First-principles data

With optB86b-vdW, we obtain for tetradymite-type Sb2Te2Se (R-3m) a density of 6.23 g/cm³, an energy above competing phases of -16 meV/atom and a states at Fermi level of 0.00 per eV per atom.